V substituting for Cr in CrPO5 (Cc) (1 in 4) was studied in r2SCAN+rVV10 (remark: doubtful: it includes the strain energy of another functional's geometry), where its substitution energy E<sub>sub</sub> equals -2.3 eV.

An Al dopant on a Ni site in CrB-type nickel monoboride (site fraction 1/12) was studied in DFT (PBEsol), where its substitution energy E<sub>sub</sub> equals 1.5 eV.

A S dopant on a Cl site in K<sub>4</sub>HClBr<sub>2</sub> (P2/m) (site fraction 1/4) was studied in DFT (r2SCAN), where its substitution energy E<sub>sub</sub> equals 3.4 eV.

A Li dopant on a Cu site in chalcopyrite copper gallium sulfide (site fraction 1/10) was studied in r2SCAN+D3(BJ), where its substitution energy E<sub>sub</sub> equals -1.9 eV.

Ga substituting for Ge in ZrPtGe (P63mc) (1 in 12) was studied in r2SCAN+SOC (remark: doubtful: it includes the strain energy of another functional's geometry), where its substitution energy E<sub>sub</sub> equals -0.3 eV.

Within rMS-RPBEl, a Nb dopant on a Ta site (site 2 of 2) in K<sub>2</sub>BaTa<sub>3</sub>O<sub>9</sub> (P-3m1) (site fraction 1/6) (remark: doubtful: it includes the strain energy of another functional's geometry) is found to have a substitution energy E<sub>sub</sub> of 0.2 eV.

Within SCAN+rVV10, a Cd dopant on a Ca site in CaCu<sub>3</sub> (R-3m) (site fraction 1/8) (remark: doubtful: it includes the strain energy of another functional's geometry) is found to have a substitution energy E<sub>sub</sub> of 1.3 eV.

A Br dopant on an O site (site 3 of 3) in beta-lithium phosphate (Pmn2<sub>1</sub>) (site fraction 1/16) was studied in MACE-MPA-0 (machine-learned potential), where its substitution energy E<sub>sub</sub> equals 4.4 eV.

Within r2SCAN+D3(BJ)-ATM, a Sn dopant on an Al site (site 1 of 2) in Ga<sub>2</sub>AlP<sub>3</sub> (Pm) (site fraction 1/4) is found to have a substitution energy E<sub>sub</sub> of 2.5 eV.

Within PET-OMAD-S (machine-learned potential), Hf substituting for Zr (12-fold site) in Zr3Ni4Si4 (Immm) (1 in 9) is found to have a substitution energy E<sub>sub</sub> of 0.1 eV.

Within DFT (r2SCAN), substitutional Cr in silicon-III (site fraction 1/64) is found to have a substitution energy E<sub>sub</sub> of 1.5 eV.

A Sb dopant on a Ti site in Ba<sub>3</sub>HfTi<sub>2</sub>O<sub>9</sub> (P-3m1) (site fraction 1/6) was studied in PET-OMat-S+D3(BJ) (machine-learned potential), where its substitution energy E<sub>sub</sub> equals 5.0 eV.

Within DFT (r2SCAN), a Fe dopant on an Al site in Ag<sub>9</sub>Al<sub>2</sub>Sn (P4/mmm) (site fraction 1/4) is found to have a substitution energy E<sub>sub</sub> of 1.4 eV.

Within WC, a Te dopant on a Se site (4-fold site) in Sn<sub>2</sub>HgSe<sub>3</sub> (C2/c) (site fraction 1/12) (remark: doubtful: it includes the strain energy of another functional's geometry) is found to have a substitution energy E<sub>sub</sub> of 0.3 eV.

A Ge dopant on a P site (site 1 of 3) in ordered Ga<sub>0.4</sub>Al<sub>0.6</sub>P (I-4m2) (site fraction 1/25) was studied in PBEsol+D3(BJ) (remark: doubtful: it includes the strain energy of another functional's geometry), where its substitution energy E<sub>sub</sub> equals 2.1 eV.

An Al dopant on an In site (12-fold site) in Sc<sub>3</sub>Rh<sub>2</sub>In<sub>4</sub> (P-6) (site fraction 1/12) was studied in DFT (PBEsol), where its substitution energy E<sub>sub</sub> equals -0.3 eV.

Within DFT (r2SCAN), an Al dopant on a C site in K<sub>2</sub>MgC<sub>2</sub>O<sub>6</sub> (R-3m) (site fraction 1/8) (remark: doubtful) is found to have a substitution energy E<sub>sub</sub> of 0.4 eV.

Bi substituting for Zn in Cu2ZnSnS4 (I-4) (1 in 4) was studied in MS1 (remark: doubtful: it includes the strain energy of another functional's geometry), where its substitution energy E<sub>sub</sub> equals 2.8 eV.

Within DFT-LDA, a Bi dopant on a Te site (site 1 of 2) in CsRbAg<sub>2</sub>ZrTe<sub>4</sub> (P2) (site fraction 1/16) (remark: doubtful: it includes the strain energy of another functional's geometry) is found to have a substitution energy E<sub>sub</sub> of 1.9 eV.

Within hybrid DFT (HSE06), Y substituting for Sc in BaScTe3 (P-1) (1 in 6) (remark: doubtful: it relaxed to a cell whose proportions differ from the given one's by over 8%) is found to have a substitution energy E<sub>sub</sub> of -0.6 eV.

A Si dopant on a Se site (site 2 of 2) in niobium diselenide (P6<sub>3</sub>/mmc) (site fraction 1/32) was studied in HSE06+D3(BJ) (remark: doubtful: it includes the strain energy of another functional's geometry), where its substitution energy E<sub>sub</sub> equals 2.8 eV.

Within PET-OMat-S (machine-learned potential), a Ni dopant on a Pt site in PtAu<sub>2</sub> (I4/mmm) (site fraction 1/9) is found to have a substitution energy E<sub>sub</sub> of 0.1 eV.

Within DFT (r2SCAN), an Ag dopant on a Pt site in MgIrPtZn (F-43m) (site fraction 1/8) is found to have a substitution energy E<sub>sub</sub> of 1.2 eV.

Within PET-MAD-S 1.6 (machine-learned potential), a Li dopant on a Pt site in fluorite-type platinum dialuminide (Fm-3m) (site fraction 1/16) is found to have a substitution energy E<sub>sub</sub> of 3.8 eV.